With DFT (r2SCAN), we obtain for Hf2ScN [P3m1] a formation energy of -1.08 eV per atom.

Calculations on Mn5Mo3Zr2Hf2 [P-6m2] with DFT (r2SCAN) yield a formation energy of -0.15 eV per atom.

Calculations on Ba3Zn3Bi4 [P21/m] with DFT (r2SCAN) yield a formation energy of -0.68 eV per atom.

Calculations on Ca2MnCuZn2Si2 [Pmmn] with DFT (r2SCAN) yield a formation energy of -0.40 eV per atom.

With DFT (r2SCAN), we obtain for ZnHfSr2 [Pmma] a formation energy of -0.13 eV per atom.

Calculations on GaB [P-3] (no spin) with DFT (r2SCAN) yield a formation energy of 0.31 eV per atom.

Calculations on InBi2Te3 [C2/m] with r2SCAN+rVV10 yield a formation energy of -0.19 eV per atom.

Calculations on MnSi2Bi [C2/m] with r2SCAN+rVV10 yield a formation energy of -0.14 eV per atom.